Computed values

## TiSi2 (space group Fddd), dissolved Rh, rich limits set by the pure elements or spontaneous vacancies, ignoring other compounds
r²SCAN results
remark: this method missed its lab check; this route is in doubt
equilibrium activation energy for diffusion by the Ti vacancy mechanism, relative to its most stable site (Ti-rich limit): 8.26 eV
equilibrium activation energy for diffusion by the Si vacancy mechanism, relative to its most stable site (Ti-rich limit): 1.83 eV
equilibrium activation energy for diffusion by the Ti vacancy mechanism, relative to its most stable site (Si-rich limit): 6.13 eV
equilibrium activation energy for diffusion by the Si vacancy mechanism, relative to its most stable site (Si-rich limit): 4.46 eV

## TiC (space group Fm-3m), dissolved W, rich limits set by the pure elements or spontaneous vacancies, ignoring other compounds
PBEsol on r²SCAN geometries results
remark: the same calculation in r2SCAN missed its lab check; this route is in doubt
equilibrium activation energy for diffusion by the Ti vacancy mechanism, relative to its most stable site (Ti-rich limit): 10.40 eV
equilibrium activation energy for diffusion by the Ti vacancy mechanism, relative to its most stable site (C-rich limit): 9.73 eV

## pentatitanium trisilicide (Ti₅Si₃) (space group P6₃/mcm, #193), Cu in solid solution, element-rich limits at μi = μi(pure element) or where a vacancy formation energy reaches zero, other compounds neglected
optB86b-vdW on r²SCAN geometries results
remark: the same calculation in r2SCAN missed its lab check
equilibrium activation energy for diffusion by the Ti vacancy mechanism, relative to its most stable site (Ti-rich limit): 6.69 eV
equilibrium activation energy for diffusion by the Ti vacancy mechanism, relative to its most stable site (Si-rich limit): 3.83 eV

## titanium mononitride (TiN) (space group Fm3̄m, #225), Mo in solid solution, element-rich limits at μi = μi(pure element) or where a vacancy formation energy reaches zero, other compounds neglected
optB86b-vdW on r²SCAN geometries results
remark: the same calculation in r2SCAN missed its lab check
equilibrium activation energy for diffusion by the Ti vacancy mechanism, relative to its most stable site (Ti-rich limit): 6.65 eV
equilibrium activation energy for diffusion by the Ti vacancy mechanism, relative to its most stable site (N-rich limit): 4.13 eV